First-principles data

Formula & Symmetry & System & Functional & Calculated band gap E$_g$ [eV] \\
\hline
hexagonal Co$_3$Fe & P$\bar{6}$m2, No. 187 & - & WC & 0.00 \\
PbSnSe2 & R-3m & - & HSE03+SOC & 0.16 \\
monoclinic PtHfS$_4$ & P2/m, No. 10 & -0.8% uniaxial strain along [001] & DFT (LDA) & 0.54 \\
EuLiO2 & R-3m & - & DFT-r2SCAN & 0.24 \\
hexagonal TiLi$_8$O$_6$ & P6$_3$cm, No. 185 & - & DFT (LDA) & 4.23 \\
orthorhombic Nb$_3$TiO$_8$ & Immm, No. 71 & -2% biaxial strain in the (001) plane & r2SCAN+rVV10 & 0.00 \\
tetragonal Ga$_2$InP$_3$ & I$\bar{4}$m2, No. 119 & on the lattice of InGa2As3 & HSE03 & 1.13 \\
hexagonal GaInY$_2$O$_6$ & P$\bar{6}$m2, No. 187 & - & HSE06@PBE & 3.68 \\